Computed values

Formula	Space group	Theory	Remark	top zone-centre optical mode [cm⁻¹]
F7PbTa	No. 11	PBE0	without LO-TO splitting	662